Calculated properties

m-HfO2(-111) surface with mixed hydroxylation, 2.3 bridging and 2.3 terminal OH per nm², reaction O-Zr(NMe2)3* + H2O → O-Zr(NMe2)2(OH)* + HNMe2 (co-reactant's ligand exchange; following O-H* + Zr(NMe2)4 → O-Zr(NMe2)3* + HNMe2; the grafted Zr is bonded to two O of the surface), 1.31 nm² surface cell by r²SCAN+rVV10 → transition-state interatomic distance of the H–N bond made in the reaction 1.51 Å, transition-state interatomic distance of the Zr–O bond made in the reaction 2.43 Å, d(O–H) at the TS (bond cleaved) 1.06 Å, d(Zr–N) at the TS (bond cleaved) 2.23 Å, lower limit of the transition-state imaginary frequency 127 cm^-1
(0001)-oriented beta-Si3N4 with surface concentrations of 6.0 NH2/nm2 and 6.0 NH/nm2, reaction Ta-N-H* + Ti(NMe2)4 → Ta-N-Ti(NMe2)3* + HNMe2 (next cycle's ligand exchange; following N-H* + TaCl5 → N-TaCl4* + HCl and then N-TaCl4* + NH3 → N-TaCl3(NH2)* + HCl and then N-TaCl3(NH2)* + NH3 → N-TaCl2(NH2)2* + HCl and then N-TaCl2(NH2)2* + NH3 → N-TaCl(NH2)3* + HCl and then N-TaCl(NH2)3* + NH3 → N-Ta(NH2)4* + HCl; the grafted Ta is bonded to one NH of the surface), 1.50 nm² supercell by r²SCAN+rVV10 (remark: other bonds change too) → TS bond length of the new H-N bond 1.30 Å, TS bond length of the new Ti-N bond 2.19 Å, TS bond length of the scissile N-H bond 1.30 Å, TS bond length of the scissile Ti-N bond 2.20 Å, lower limit of the transition-state imaginary vibrational frequency 1282 cm^-1